First-principles data

| compound | system | theory | remark | result |
|---|---|---|---|---|
| AlH(CH$_3$)$_2$Br(ads) → AlH(CH$_3$)$_2$(ads) + Br(ads) on Al-terminated γ-TiAl(110) | - | optB88-vdW//rev-vdW-DF2 | the same calculation in rev-vdW-DF2 missed its lab check; a bond is so stretched that an adsorbate may be little more than its pieces; the barrier may be far too high, as the path may not begin at the reactant's lowest pose; an earlier saddle may be higher | intrinsic activation energy of the surface step, from the adsorbed reactant 0.37 eV |
| near-interface Si dangling bond (back bonds: 2 Si, 1 O) in a HfO$_2$/SiO$_2$/Si(001) stack | 0.6 Å into the Si from interface 1, the upper (001) face of Si against SiO2, total charge 0, reaction: Si-H → bare Si + H in a nearby bond | r²SCAN + transition-state theory with a kT/h prefactor | one path at one site in one model; the same calculation in HSE06 missed its lab check | log10 k$_f$ (k$_f$ in s⁻¹, ZPE-corrected) at 125 °C -24.4; log10 k$_f$ (k$_f$ in s⁻¹, ZPE-corrected) at 400 °C -8.9 |